First-principles data

Task: estimate the r2SCAN-D4//rev-vdW-DF2 result for gaseous Sn(Me)3(OH) in the saturated vapor over solid Sn(Me)3(OH) (chain structure, space group P21, an ordered model of a disordered crystal) (remark: the same calculation in rev-vdW-DF2 missed its lab check on differences between like compounds; melting and decomposition are ignored; this method overstates metal-organics' vapor pressures, on average over tenfold).
Answer: molar fraction at a saturation vapour pressure of 1 Torr 1

Task: estimate the r2SCAN result for an O atom (bonded to 3 In and 1 Zn at 1.99 to 2.25 Å) in amorphous indium gallium zinc oxide with an atomic ratio of In:Ga:Zn = 5:1:3 (defect-free, quenched sample 4) (remark: such values missed their lab check; a learned potential made the glass).
Answer: ¹⁷O quadrupolar coupling constant C_Q -1.67 MHz and electric field gradient asymmetry parameter 0.88